First-principles data

Compound & System & Functional & Remark & ¹⁷O quadrupolar coupling constant C_Q [MHz] \\
\hline
low-density amorphous structure of InGaZnO$_4$ at 5.24 grams per cubic centimetre & O atom (bonded to 2 Ga and 1 Zn; 3.44 Å from the defect) at an O vacancy holding two H (charge 0; as two H on metals; the missing O was bonded to 1 In, 1 Ga and 1 Zn; nearest metals Ga at 1.7 Å, Zn at 1.8 Å, In at 2.7 Å, Zn at 2.8 Å and In at 3.5 Å) & HSE06 on r²SCAN geometries & such values missed their lab check; a learned potential made the glass & 4.86 \\